Computed values

r²SCAN+rVV10//rev-vdW-DF2 predicts that the adsorbate reaction H2* + F* ⟶ HF* + H* on the (111) surface of molybdenum (remark: not checked against measurements) has a reaction energy for separately adsorbed reactants and products of 0.54 eV.

rev-vdW-DF2//r²SCAN+rVV10 gives the reaction SiMe2(NMe2)2 → C6H17N2Si* + H* (by C-H scission; SiMe2(NMe2)2 = bis(dimethylamino)dimethylsilane) on clean tungsten (110) surface (surface cell area 1.13 nm²) (remark: not checked against measurements) a reaction energy from the separated reactants to the adsorbed products of -2.03 eV.

rev-vdW-DF2 predicts that the reaction Co(tmeda)Cl2* + Al* → Co(tmeda)Cl* + AlCl* on Al/Co-terminated CoAl(110) (tmeda: tetramethylethylenediamine) (remark: this method puts whole depositions too far uphill) has a reaction energy for separately adsorbed reactants and products of -1.47 eV.

optB88-vdW//rev-vdW-DF2 gives the surface step C2H5* + O* → CH3CH* + OH* on the (111) face of iridium (remark: not checked against measurements) a reaction energy for separately adsorbed reactants and products of 0.18 eV.

r²SCAN+rVV10//rev-vdW-DF2 predicts that the reaction Ru(cymene)(chd)* → Ru(cyclo[CH2CHCHCHCHCH])(cymene)* + H* on Ru(10-15) (chd: 1,3-cyclohexadiene, cymene: p-cymene) (remark: this method puts whole depositions too far uphill) has a reaction energy for separately adsorbed reactants and products of -0.65 eV.

HSE06-D3(BJ)//r²SCAN+rVV10 with a ωB97M-V cluster correction gives the etch step (*O)2SiF(OH) + HF(g) + NH3(g) → (*O)2SiF2 + H2O(g) + NH3(g) (HF replacing OH, with NH3 as the proton's relay) on (0001) face of alpha-quartz SiO2 bearing 9.7 geminal silanols per square nanometer (cell area 1.44 nm²) (remark: not checked against measurements) a reaction energy ΔE_r (free reactants → free products) of 0.11 eV, a ΔE (separated reactants → adsorbed products) of -0.62 eV and a total desorption energy of the two gaseous products of 0.73 eV.

optB88-vdW//rev-vdW-DF2 gives the reaction PH* → H* + P* on Si-terminated hexagonal MoSi2(10-11) (remark: not checked against measurements) a reaction energy for separately adsorbed reactants and products of -0.69 eV.

RPBE//r²SCAN+rVV10 gives the reaction O-H* + MgCp2 → O-Mg(C5H5)* + CpH (first ligand exchange) on 2×1-reconstructed silicon (100) surface with each dimer capped by one OH and one H, every OH at the same end along the row (cell area 1.18 nm²) (remark: not checked against measurements) a reaction energy after byproduct desorption, relative to the separated reactants of -0.54 eV, an energy of the adsorbed products relative to the separated reactants, prior to desorption of 0.34 eV and an energy of desorption of the volatile reaction product of -0.88 eV.